DFT results

crystal; symmetry; case; theory; remark; result
Ag3Ni5; Cmmm; -; DFT (PBEsol); without LO-TO splitting; maximum zone-center phonon frequency (no LO-TO splitting) 259 cm-1
ordered Rb0.5K0.5Au2P; I-4; -; DFT-LDA; -; harmonic average of the effective mass of holes over crystal directions 0.164 m₀
Al2InPAs2; Immm; on the lattice of GaAl2PAs2; DFT (PBEsol); -; calculated energy gap 0.00 eV
ordered HfSe2I0.5Br1.5; P1; -; r²SCAN+D3(BJ); -; atomic volume 28.6 A^3/atom
ScRbGeBr6; P312; -; PET-OMat-S (machine-learned potential); -; "C44 4.37 GPa; Poisson's ratio (Voigt–Reuss–Hill average) 0.329; longitudinal sound velocity vl (polycrystalline) 2.324 km s⁻¹; polycrystalline shear wave velocity 1.173 km s⁻¹; Debye temperature derived from elastic moduli 116.5 K"
Cu2SiO4; I-42d; +1.6% biaxial strain in the (001) plane; DFT (PBEsol); doubtful; atomic volume 11.1 A^3/atom
SnPb2BaTe4; P4/mmm; -; optB88-vdW; -; electron band mass 0.14 m₀
Nb2Hf2CN3; P4mm; -; r²SCAN+rVV10; -; formation energy per atom -1.48 eV per atom